Computed values

The (110) face of CaO₆V₂ (C2/m) (3.4 Å thick) was studied in PBEsol, where its surface energy γ equals 0.44 J/m2.
The (112̄0) face of CdMg₂S₄Zn (R3̄m) (3.7 Å thick) was studied in PBEsol, where its surface energy γ equals 0.40 J/m2.
Within PBE, the (100) face of CGe₂Si₂Sn (Imm2) (7.7 Å thick) is found to have a surface energy γ of 1.05 J/m2.
The (100) face of Ca₄OP₂ (I4/mmm) (4.5 Å thick) was studied in PBEsol, where its surface energy γ equals 0.75 J/m2.